Simulation summary

- single Cu adatom on Cu(100) with a 3:1 Cu:Mo mixed surface layer: GGA-PBEsol (remark: the added element's arrangement is assumed) minimum adatom–Cu distance at the TS of the lowest-barrier hop 2.30 Å, vertical distance above the clean surface's outermost atom at the saddle of the minimum-barrier hop 1.79 Å, atoms-in-molecules (AIM) charge at the saddle point of the minimum-barrier hop -0.09 e, adatom local spin magnetic moment, magnitude, by Hirshfeld analysis at the saddle of the minimum-barrier hop 0.07 Bohr magnetons
- Co adatom on a pseudomorphic monolayer of Cu on Co(0001): RPBE (remark: the added element's arrangement is assumed) minimum adatom–Cu distance at the TS of the lowest-barrier hop 2.36 Å, vertical distance above the clean surface's outermost atom at the saddle of the minimum-barrier hop 1.87 Å, atoms-in-molecules (AIM) charge at the saddle point of the minimum-barrier hop 0.19 e, adatom local spin magnetic moment, magnitude, by Hirshfeld analysis at the saddle of the minimum-barrier hop 2.12 Bohr magnetons
- isolated Ru adatom on one Cu layer pseudomorphic with Rh(111): GGA-PBEsol (remark: functionals disagree on its spin; the added element's arrangement is assumed) minimum adatom–Cu distance at the TS of the lowest-barrier hop 2.32 Å, vertical distance above the clean surface's outermost atom at the saddle of the minimum-barrier hop 1.61 Å, atoms-in-molecules (AIM) charge at the saddle point of the minimum-barrier hop -0.02 e, adatom local spin magnetic moment, magnitude, by Hirshfeld analysis at the saddle of the minimum-barrier hop 2.14 Bohr magnetons
- a single Ir adatom on one layer of pseudomorphic Cu on Ir(111): r²SCAN+rVV10 (remark: the added element's arrangement is assumed) adatom–Cu bond length (shortest) at the most stable site 2.36 Å, Δz from the clean surface's topmost atom, at the most stable binding site 1.60 Å, Bader charge q in the most favorable site -0.38 e, absolute Hirshfeld spin moment of the adatom at its most stable site 1.40 Bohr magnetons, hcp versus fcc hollow energy difference, hcp minus fcc 0.110 eV